Q: What does PBEsol give for the (100) face of PtFe (C2/m) (17.3 Å thick)?
A: The DOS within ~0.2 eV of E_F is 0.818 states/eV per atom, the spin polarisation near the Fermi level is -49.40 % and the max. atomic spin moment m_s is 2.935 μB.

Q: What does r²SCAN give for the (11-20) face of ZnMgSr (P-6m2) (7.2 Å thick)?
A: The E_vac − E_F is 3.03 eV.

Q: What does HSE06 give for Nb substituting for W (next to 9 Al and 3 Cu) in Al₈CuAgW₂ (P312) (1/6 substitution)?
A: The energy of substitution is -0.56 eV.

Task: estimate the SCAN+rVV10 result for a neutral vacant Te site (next to 2 Be and 2 Zn) in Zn₆BeS₄Te₃ (Cm) (28-site supercell, all Δμ = 0 relative to the elemental phases) (remark: doubtful: it includes the strain energy of another functional's geometry).
Answer: ΔE_f 3.40 eV

Q: What does WC give for Sc₈As₄S₃ (C2/m)?
A: The DOS within ~0.4 eV of E_F is 0.441 states/eV per atom.

Q: What does PBEsol give for the (010) face of SnCuBa (C2/m) (4.4 Å thick)?
A: The surface energy γ is 0.84 J/m^2.

Q: What does HSE03 give for a slab model of the (110) surface of RhTiAs (slab thickness of about 8 Å, indexed in the ordered cell, As atoms nearest the surface replaced with Sb)?
A: The computed E_g (direct) is 0.263 eV.

Task: estimate the optPBE-vdW result for neutral interstitial O in GaRuZrSc (P4mm) (calculated in a cell of 32 atoms).
Answer: DOS within ~0.4 eV of E_F 0.436 states/eV per atom

Task: estimate the LDA result for the (11-20) surface of MgPb4S2Se3 (R3m) (4.2 Å film) (remark: doubtful: it includes the strain energy of another functional's geometry).
Answer: surface energy γ 0.34 J/m^2

Task: estimate the HSE12s result for Mn₂Ba₃S₆ (Fmmm).
Answer: max. atomic spin moment m_s 4.108 μB

Q: What does HSE03 give for the (001) surface of FeCo4Ni7 (P-1) (6.0 Å film) (remark: doubtful: it includes the strain energy of another functional's geometry)?
A: The surface energy γ is 1.69 J/m^2.

Task: estimate the DSH result for Ni substituting for Ag (site 1 of 3) in NbTaAg₆Te₈ (P-4m2) (1/12 substitution).
Answer: net spin magnetic moment per cell 1 μB and max. atomic spin moment m_s 1.062 μB